First-principles data

formula, space group, system, method, remark, "formation energy relative to that of interstitial O next to a vacancy of Al, vacancy on the 2an Al site [eV]"
Al3Ru2, "I4/mmm, no. 139", "O at a vacancy of Ru near Ru on Al's site, replacing one 2a Al atom", DFT (r2SCAN), not checked against measurements, -1.40